Calculated properties

FeCuRbTe₂ (I4̄m2) by DFT (PBEsol) (remark: not the ground state) → formation energy -0.3 eV atom⁻¹